First-principles data

According to r2SCAN meta-GGA, the recoil ejection of Br from the surface of initially bare Ge(100), with buckled dimers (p(2×2)), then modified (added HBr: 3.1 per nm²) (kick along the outward normal to the Br atom, which has 1 Br-Ge bond to the surface and is outermost, 1.28 nm² cell at 0 K) (remark: Bader's method divides the host's own bonds unreliably) has an average net atomic charge (Bader) per Ge atom bonded to it before the recoil is applied of 0.36 e.